{"formula": "NMe3 adsorbed on bare θ-TaN(0001), ending in Ta", "case": "adsorbed without dissociation, 1.12/nm²", "xc": "r2SCAN+rVV10", "remark": "the surface is metastable, as it has a lower form", "net QTAIM charge of the adsorbate [e]": -0.07, "adsorption-induced work function change [eV]": -1.40}
{"formula": "CH adsorbed on Mo/N-terminated β-Mo2N(001)", "xc": "rev-vdW-DF2", "net atoms-in-molecules (AIM) charge of the adsorbate [e]": -1.00, "work function change upon adsorption at one adsorbate per 1.08 nm² [eV]": -0.05, "wavenumber of the stiffest harmonic adsorbate mode [1/cm]": 2814}
{"formula": "SiCl2CH3 adsorbed on Si-terminated IrSi(011) (axes b < a < c)", "xc": "rev-vdW-DF2", "net atoms-in-molecules (AIM) charge of the adsorbate [e]": 0.22, "work function change upon adsorption at one adsorbate per 1.57 nm² [eV]": -0.33, "wavenumber of the stiffest harmonic adsorbate mode [1/cm]": 3034}
{"formula": "C2H6 adsorbed on bare α-quartz SiO2(0001), closed by siloxane bridges", "case": "coverage 0.70 per nm², intact", "xc": "r2SCAN+rVV10", "net QTAIM charge of the adsorbate [e]": 0.00, "E_vac(after adsorption) − E_vac(before adsorption) [eV]": 0.00}
{"formula": "CH3CCHCCH adsorbed on Mo(321)", "xc": "rev-vdW-DF2", "net atoms-in-molecules (AIM) charge of the adsorbate [e]": -1.74, "work function change upon adsorption at one adsorbate per 1.11 nm² [eV]": -0.33, "wavenumber of the stiffest harmonic adsorbate mode [1/cm]": 2967}
{"formula": "hexafluorobutadiene adsorbed on amorphous InGaZnO4 with 6.9 OH per nm²", "case": "adsorbed without dissociation, 0.86/nm²", "xc": "r2SCAN+rVV10", "remark": "electrons probably enter the slab's conduction band, so it's sensitive to the cell and method; a lower structure may have been missed; one small patch, and a learned potential made the glass; the surface is metastable, as it has a lower form; a bond of the surface opens", "net QTAIM charge of the adsorbate [e]": 0.98, "E_vac(after adsorption) − E_vac(before adsorption) [eV]": 0.38}
{"formula": "CH3CHCHCH2 adsorbed on the Ru (0001) facet", "xc": "rev-vdW-DF2", "net atoms-in-molecules (AIM) charge of the adsorbate [e]": -0.28, "work function change upon adsorption at one adsorbate per 1.02 nm² [eV]": -0.75, "wavenumber of the stiffest harmonic adsorbate mode [1/cm]": 3058}
{"formula": "NO/Ge(100) adsorption system, bare p(2×2) substrate with buckled dimers", "case": "adsorbed without dissociation, 0.78/nm²", "xc": "r2SCAN+rVV10", "net QTAIM charge of the adsorbate [e]": -0.34, "E_vac(after adsorption) − E_vac(before adsorption) [eV]": 0.08, "magnitude of the net Hirshfeld spin moment on the adsorbate [Bohr magnetons]": 0.97}